Simulation summary

Pa<sub>2</sub>C<sub>2</sub>BrCl in P4mm / r²SCAN / ρ<sub>calc</sub> 8.35 g/cm^3 / E<sub>coh</sub> 6.31 eV atom⁻¹
samarium nickel antimonide (SmNiSb<sub>2</sub>) in P4/nmm / r²SCAN / cell volume per atom 23.0 Å^3/atom